Compound & Space group & Functional & Result \\
\hline
Ag₆Ga₃Al₂ & R3̄m, no. 166 & r2SCAN meta-GGA & avg. Bader charge (Ag) -0.33 e; avg. Bader charge (Ga) 0.12 e; avg. Bader charge (Al) 0.79 e \\
ScHf₂Zn₃ & P4/mmm, no. 123 & r2SCAN meta-GGA & avg. Bader charge (Sc) 1.43 e; avg. Bader charge (Hf) 1.06 e; avg. Bader charge (Zn) -1.18 e \\
Y₅BiSb₄ & R3̄m, no. 166 & r2SCAN+rVV10 & avg. Bader charge (Y) 1.73 e; avg. Bader charge (Bi) -1.66 e; avg. Bader charge (Sb) -1.75 e \\
LaY₄S₅ & Immm, no. 71 & r2SCAN meta-GGA & avg. Bader charge (La) 1.49 e; avg. Bader charge (Y) 1.74 e; avg. Bader charge (S) -1.69 e \\
Ni₆Ga₅ & C2/m, no. 12 & r2SCAN meta-GGA & avg. Bader charge (Ni) -0.29 e; avg. Bader charge (Ga) 0.35 e \\
Ca₂HfSe₄ & Pbam, no. 55 & r2SCAN+rVV10 & avg. Bader charge (Ca) 1.50 e; avg. Bader charge (Hf) 2.15 e; avg. Bader charge (Se) -1.29 e \\
LaYRh₂ & P4/mmm, no. 123 & r2SCAN meta-GGA & avg. Bader charge (La) 1.30 e; avg. Bader charge (Y) 1.63 e; avg. Bader charge (Rh) -1.47 e \\
Co4Ir3 & I4/mmm & r2SCAN meta-GGA & avg. Bader charge (Co) 0.26 e; avg. Bader charge (Ir) -0.35 e \\
ScPtAs & P6̄2m, no. 189 & r2SCAN meta-GGA & avg. Bader charge (Sc) 1.64 e; avg. Bader charge (Pt) -0.93 e; avg. Bader charge (As) -0.71 e \\
La₂Pt₃Ge & Pmm2, no. 25 & r2SCAN meta-GGA & avg. Bader charge (La) 1.68 e; avg. Bader charge (Pt) -1.08 e; avg. Bader charge (Ge) -0.11 e \\
Tl₂Ac₂Ti₃O₁₀ & I4/mmm, no. 139 & r2SCAN+rVV10 & avg. Bader charge (Tl) 0.75 e; avg. Bader charge (Ac) 2.29 e; avg. Bader charge (Ti) 2.30 e; avg. Bader charge (O) -1.30 e \\
Ca₂Ni₃PtSb₄ & P4̄m2, no. 115 & r2SCAN meta-GGA & avg. Bader charge (Ca) 1.44 e; avg. Bader charge (Ni) -0.36 e; avg. Bader charge (Pt) -1.09 e; avg. Bader charge (Sb) -0.17 e \\